With MACE-MPA-0 (machine-learned potential), we obtain for a neutral Cs-site vacancy in cubic cesium cadmium chloride (space group Pm$\bar{3}$m, cubic) (40-atom cell, from the pure elements) a formation energy of 4.8 eV. Calculations on a neutral Sc vacancy (site 3 of 3) in LaSc3Zn4 (space group P4/mmm) (32-atom cell, from the pure elements) with DFT (PBEsol) yield a formation energy of 2.2 eV.